Crystal & Case & Method & Result \\
\hline
fourth transition state in the aqueous cleavage of the Sc-O bond of Sc(OH)2(H2O)-OSi(OH)3 (a cluster model of a silicate of Sc) by HF2⁻ & 3 further explicit waters, etchant at 1 mol/L, a path on which the metal first binds the new group; at this point: Sc-O breaks & B3LYP-D4/C-PCM & Sc–O distance to the leaving group 2.801 Å; imag. freq. (abs. value) 48 cm⁻¹ \\
the second intermediate in the aqueous cleavage of the Sc-O bond of ScCl2(H2O)-OSc(OH)2(H2O) (a cluster model of Sc2O3) by H3PO4 & 3 further explicit waters, etchant at 1 mol/L, a path on which the metal first binds the new group; at this point: with the bond whole and a new group other than water on the metal & B3LYP-D4/C-PCM & Sc–O distance to the leaving group 2.363 Å \\